DFT results

crystal  symmetry  functional  bulk DOS at the Fermi level [states/(eV atom)]
Ru2Al3  I4/mmm  PBEsol + non-self-consistent spin-orbit coupling on rescaled r2SCAN geometries  0.257